At the detailed balance with unit sticking on r2SCAN+rVV10//rev-vdW-DF2 level, Rh(EtCp)(chd) adsorbed on Rh(111) (chd: 1,3-cyclohexadiene) (remark: the same calculation in rev-vdW-DF2 missed its lab check on binding energies; the slab's lower magnetic state isn't used) shows a log10(kd/s⁻¹) for desorption at 200 °C of -2.6, a log10(kd/s⁻¹) for desorption at 300 °C of 0.9 and a log10(kd/s⁻¹) for desorption at 400 °C of 3.3. According to rev-vdW-DF2, CH3NCCH2* -> CH2CNCH2* + H* on IrSi(011) with Si termination, in the b < a < c setting has a dTS(C-H), breaking bond of 1.83 Å, a ν_imag of the transition state (magnitude, slab frozen) of 327 cm-1, a net Bader charge of the adsorbate at the transition state of -0.68 e and a zero-point vibrational energy correction to the forward reaction barrier of -0.18 eV. According to r2SCAN+rVV10, the etch step (*O)3Si(SH) + HF(g) → (*O)3SiF + H2S(g) (HF replacing SH) on α-cristobalite SiO2(101) slab terminated by 4.9 single Si–OH groups per nm² of surface (1.63 nm² surface cell) has a vacuum-aligned highest occupied level of the product slab, free of gaseous products of -8.16 eV, a bottom of the slab's unoccupied states relative to vacuum at the end of the step, with any evolved gas removed of -1.57 eV and an outward surface dipole change per cell from before to after the step, with any gas-phase product removed of 0.10 e Å. At the DLPNO-CCSD(T)/CBS//B3LYP-D4 plus ωB97M-V/SMD solvation level, F⁻ attack on a Si(OH)3-OSi(OH)3 cluster representing SiO2 with Si–O bond rupture in aqueous medium (plus 2 explicit H2O, etchant conc. 1 M, proceeding associatively) (remark: this method missed its lab check) shows a ΔGRC relative to isolated reactants (T = 25 °C) of -17.6 kJ mol⁻¹, a G(TS1) − G(separated reactants) for Si–F formation at 25 °C of 16.0 kJ mol⁻¹, a Gibbs free energy of the intermediate (adduct) relative to the separated reactants at 25 °C of -7.4 kJ mol⁻¹, a ΔG of TS2 vs. separated reactants (Si–O cleavage, 25 °C) of 36.3 kJ mol⁻¹ and a free energy of the product complex with respect to the isolated reactants at 25 °C of 10.0 kJ mol⁻¹. At the r2SCAN meta-GGA level, an O atom (bonded to 2 Ga and 1 Zn at 1.86 to 2.04 Å) in melt-quenched amorphous InGaZnO4 (quench rate 3 K/ps) (pristine structure from quench run 5) (remark: such values missed their lab check; a learned potential made the glass) shows a ¹⁷O quadrupole coupling C_Q (eQV_zz/h) of -4.55 MHz and an EFG asymmetry parameter η of 0.54. At the r2SCAN+rVV10 level, the reaction Zr(CH3)2* + 2 F* → Zr vacancy + ZrF2(CH3)2(g) at a top Zr atom (originally bonded to 6 F) on ZrF4 in the amorphous phase (1.39 nm² surface cell) (remark: not checked against measurements; one site of one small amorphous model) shows an E_des(etch product) of 2.85 eV. At the r2SCAN + a Boltzmann size-effect model level, Ti2PbC MAX phase ((10-10) surface orientation, in-plane transport direction orthogonal to [-12-10], no grain boundaries, purely diffuse surface scattering) (remark: not checked against measurements; its bulk resistivity comes from a calculation that missed its lab check) shows a film resistivity ρ at t = 5 nm, T = 295 K of 86.6 μΩ cm, a film resistivity ρ at t = 10 nm, T = 295 K of 72.8 μΩ cm and a film resistivity ρ at t = 20 nm, T = 295 K of 64.9 μΩ cm. According to r2SCAN molecular dynamics, the recoil ejection of N from the surface of bare (10-10)-oriented AlN surface (kick 25° from the outward normal at a random open azimuth to the N atom, which has 3 N-Al bonds to the surface and is outermost, 0.93 nm² cell at 0 K) (remark: not checked against measurements) has a threshold recoil energy of 10.0 eV and a minimum recoil energy for ejection over the removal energy at frozen geometry of 1.12. At the PBE0-D3(BJ)//ωB97X-D3(BJ) level, gaseous Os(OH)2⁺ (doublet, cation of: dihydroxoosmium) (remark: a ground state's spin is unsure) shows a ΔE_elec (quartet − doublet) of -0.02 eV. At the optB88-vdW//rev-vdW-DF2 level, *CHCHCCHCH → *CHCHC + *C2H2 on the Si-terminated (111) facet of NiSi2 (remark: the same calculation in rev-vdW-DF2 missed its lab check) shows an Ea from the adsorbed reactant of 1.75 eV. According to r2SCAN ΔSCF on r2SCAN+rVV10 geometries, a Cl atom (bonded to Si of the surface) of reacted SiH2Cl2 (split into ClH2Si (on Si) and Cl (on Si)) on Si(100)-p(2×2) (clean, buckled dimers) (adsorbate coverage of 0.85 per nm²) (remark: not checked against measurements; other products may be lower) has a Cl 2p3/2 core-electron binding energy shift (ΔCEBE) relative to Cl bound to Si in an isolated SiH2Cl2 molecule of -2.39 eV, an initial-state contribution to the chlorine 2p3/2 chemical shift from chlorine bonded to silicon in SiH2Cl2 vapour of -0.10 eV and a screening term in ΔEB(Cl 2p3/2) relative to Si-bound Cl in SiH2Cl2(g) of -2.29 eV. At the r2SCAN meta-GGA level, silicon substituting for hafnium in monoclinic HfO2 [P21/c] (net magnetization 0 μB (q = 0), 1 μB (q = -1), metastable geometry for q = 0) (remark: one vibration describes it poorly; from an extrapolated curve; such values missed their lab check) shows a HR factor, q = -1, starting at the q = 0 geometry of 71. According to optB88-vdW//r2SCAN+rVV10, the reaction Ru(chd)(CO)3 → Ru(chd)(CO)2* + CO* (Ru(chd)(CO)3 = tricarbonyl(1,3-cyclohexadiene)ruthenium) at a full inhibitor layer of pyridine (bound by pyridine → C5H4N* + ½ H2; 4.5 per nm²), less one molecule per cell, on clean TiN (100) facet (1.78 nm² supercell) (remark: not checked against measurements) has a transition-state level, with the zero of energy at the separated reactants of 0.90 eV, an Ea from the adsorbed state of 1.58 eV, a transition-state energy difference between the inhibited and uninhibited surfaces (inhibited − uninhibited, each at its best site) of 1.65 eV and a reaction energy from the separated reactants to the adsorbed products of 0.03 eV. According to LC-ωPBE-D3(BJ)/SMD//B3LYP-D4, the aqueous cleavage of the B-O bond of B(OH)2-OPO(OH)2 (a cluster model of borophosphosilicate glass) by HF with H3O⁺ (3 additional explicit water molecules, 1 M preassociated etchant, associative pathway) (remark: this method missed its lab check) has a largest free energy barrier at 25 °C measured from the reactants or any preceding minimum of 36.2 kJ mol⁻¹ and a log10 of the Eyring rate constant per bond (s⁻¹) at 25 °C and 1 M preassociated etchant of 6.5. At the LAK on r2SCAN geometries level, an O atom (bonded to 2 In and 2 Zn at 1.96 to 2.15 Å) in amorphous In-Zn oxide (In:Zn = 1:3) (defect-free, quenched sample 3) (remark: such values missed their lab check; a learned potential made the glass) shows a ¹⁷O quadrupole coupling C_Q (eQV_zz/h) of 1.96 MHz. At the HSE06 hybrid DFT level, wurtzite-type Al0.75Sc0.25N substituted with magnesium on 12.5% of the cation sites and compensating nitrogen vacancies on 4.17% of the nitrogen sites (fully relaxed, single Al30Sc12Mg6N46 SQS) (remark: this method missed its lab check) shows a calculated energy band gap (counting any defect levels) of 2.48 eV. At the transition-state theory on r2SCAN+rVV10 level, the reaction Si-OH + HF → Si-F + H2O of one molecule with one Si-OH bond in a-SiO2 with OH:Si = 1:6 (Si36O75H6 cell) (at one 1.62 Å bond selected for a low transition-state energy, attacked Si coordinated by 4 O, leaving O by 1 H and 1 Si, Si–O–H angle 122°) (remark: not checked against measurements; the glass is a bond-switching model; may be several orders of magnitude too high; the highest of 2 saddles; no tunnelling or back reaction) shows a decadic logarithm of the rate coefficient in s⁻¹ for a molecule in the site neighbouring the bond at 25 °C of -3.1. According to LAK ΔSCF on r2SCAN geometries, an In atom (with a share of the trapped electrons; neighbours O at 2.10, 2.37 and 2.41 Å; nearest metal In at 3.01 Å; 1.69 Å from the defect) at an O vacancy (charge 0; the missing O was bonded to 3 In and 1 Zn; nearest metals In at 1.7 Å, In at 1.9 Å, Zn at 2.2 Å, In at 2.7 Å and In at 3.5 Å) in amorphous In-Ga-Zn-O (In:Ga:Zn = 5:1:3) (remark: not checked against measurements; a learned potential made the glass) has an In 3d chemical shift in binding energy, referenced to the average of all In sites in the defect-free film of 0.00 eV. At the r2SCAN-D4//ωB97X-D3(BJ) level, the electron-attachment-induced fragmentation of vapor-phase CF3 into CF2⁻ and neutral F (remark: not checked against measurements) shows a thermochemical onset at 0 K of 3.54 eV. At the r2SCAN meta-GGA level, interstitial Ni in 4H-SiC [P63mc] (net spin 2 μB at charge +2 and 1 μB at charge +1, in a metastable form at charge +1) (remark: such values missed their lab check) shows a PL band width W(0 K) for electron capture by the +2 state of 0.30 eV. According to RPBE//r2SCAN+rVV10, the etch step *RuCl2 + *Cl → RuCl3(g) (the Ru is an adatom, and takes Cl from the terrace) on Ru(0001) with 6.0 Cl per nm² on its terrace (1.01 nm² cell) (remark: not checked against measurements; the open-shell product is less sure) has a largest cumulative energy rise from any state to a later one on the reaction and desorption pathway of 2.14 eV. According to r2SCAN+rVV10//rev-vdW-DF2, CH2C(CH2)N adsorbed on Si-terminated TaSi2(10-12) (remark: the same calculation in rev-vdW-DF2 missed its lab check) has an E_form (ref. CH4(g), NH3(g), H2(g)) of 2.85 eV. According to LAK on r2SCAN geometries, an O atom (neighbours Ga at 1.82 Å (which has 3 O), Ga at 1.88 Å (5 O), Zn at 2.22 Å (5 O); 3.01 Å from the defect) at an O vacancy (charge +1; the missing O was bonded to 1 In and 2 Ga; nearest metals Ga at 1.8 Å, Ga at 1.9 Å, In at 2.7 Å, Zn at 3.4 Å and In at 3.5 Å) in amorphous In-Ga-Zn oxide (In:Ga:Zn = 1:3:2) (remark: not checked against measurements; a learned potential made the glass; this form is never the stable one in HSE06) has a contact hyperfine parameter for O-17 of -60.5 MHz, a ¹⁷O hyperfine principal value (smallest in magnitude) of -48.6 MHz, an intermediate-magnitude principal component of the oxygen-17 hyperfine interaction of -48.9 MHz and a principal ¹⁷O hyperfine coupling constant of largest magnitude of -84.2 MHz. At the r2SCAN+rVV10 level, a vacuum-separated Hf0.5Zr0.5O2 (101) slab containing 5 cation planes and constructed from the tetragonal structure (space group P42/nmc) (indexed with a = 3.6 Å, b = 3.6 Å, c = 5.2 Å, alternating Hf/Zr layers, coverage of 3 HCl per 45 Å² surface cell on each side) (remark: not checked against measurements; it may have no barrier to the lower form; only metastable) shows a magnitude of the in-plane relative cation–anion displacement in the middle of the slab of 0.037 Å and an absolute value of the out-of-plane polar displacement u_OOP (cations relative to anions, slab centre) of 0.004 Å.